First-principles data

r2SCAN run on monoclinic Mg2ZrAgAuGa2 [#10] finished: mean interatomic distance between gold and its 11 nearest neighbouring atoms = 2.903 angstrom, mean interatomic distance between silver and its 11 nearest neighbouring atoms = 2.903 angstrom